Simulation summary

LaGaO2S [P4mm] was studied in r2SCAN meta-GGA, where its shear modulus equals 49.7 GPa, its Young's modulus (Y) equals 128 GPa, its Poisson's ratio (μ) equals 0.29, its ρ_calc equals 5.37 g/cm³, its bulk modulus under hydrostatic loading equals 101 GPa and its A_U equals 0.68. Ho3In5 [Cmcm] was studied in r2SCAN meta-GGA, where its electron occupation of the 5d subshell per holmium atom equals 2.2, its occupied Ho 5d band centre relative to E_F equals -1.91 eV, its electron occupation of the 5s subshell per indium atom equals 1.1, its occupied In 5s band centre relative to E_F equals -5.64 eV, its electron occupation of the 5p subshell per indium atom equals 2.1 and its occupied In 5p band centre relative to E_F equals -2.63 eV.